DFT results

crystal, symmetry, system, functional, remark, principal ³⁵Cl hyperfine value (smallest in size) [MHz], principal ³⁵Cl hyperfine value (middle in size) [MHz], principal ³⁵Cl hyperfine value (largest in size) [MHz]
C, Fd-3m, "substitutional Cl dopant (Cl_{C}), charge 0, spin 3/2, about C2v symmetry, nucleus: Cl with 4 C at 1.72 to 2.05 Å, part of the defect, 2.05 Å from the atom with the most spin", HSE06, the ground state is unsure; the isotropic part lacks core polarization; in a test radical the isotropic part was over 25% off the all-electron value, 335, 380, 388
3C-SiC, -, "substitutional Cl impurity at the C site (Cl_{C}), 3C polytype, charge +2, spin 1/2, about Td symmetry, nucleus: Cl with 4 Si at 2.30 to 2.31 Å, part of the defect, 2.3 Å from the atom with the most spin", HSE06, the cell is far too small for this state; the isotropic part lacks core polarization; in a test radical the isotropic part was over 25% off the all-electron value, 98.5, 98.5, 98.5